DFT results

formula & case & functional & remark & result \\
\hline
free-standing (010) slab of nonpolar orthorhombic (Pbcn) HfO$_{2}$ with 6 cation layers & planes indexed using lattice constants 4.9, 5.7, 5.2 Å, after adsorption of 1 H$_{2}$O on each face of the 25 Å² cell & r2SCAN+rVV10 & not checked against measurements; it may have no barrier to the lower form; only metastable & diagonal component of the surface stress tensor along the 4.90 Å cell edge (tension positive) 1.30 N/m; surface stress perpendicular to the 4.90 Å cell edge (tensile positive) 2.66 N/m; magnitude of the surface shear stress along the 4.90 Å cell edge 2.90 N/m \\
α-cristobalite SiO2(101) with 4.9 single silanols per nm² & band of the Si-O stretch of OH bonded to Hf and Si (one mode per cell) at the reacting site after the step O-HfI3* + NH3 → O-HfI2(NH2)* + HI (earlier: HfI4 binds at O-H and loses I as HI), 1.6 nm² cell & r2SCAN+rVV10 & the product may have lower forms & bond length averaged over the stretching bonds 1.673 Å; Cartesian interatomic force constant along the bond 18.8 eV/Å² \\
diamond cubic Si & substitutional Bi impurity, charge 0, spin 1/2, about Td symmetry, nucleus: Si with 4 Si at 2.36 Å, 4.48 Å from the atom with the most spin, mean of 6 alike & HSE06 & the cell is far too small for this state & site spin magnetisation (Voronoi-cell integration) 0.003 electrons; atomic s spin population ρ$_{s}$ (PAW sphere) 0.003 electrons \\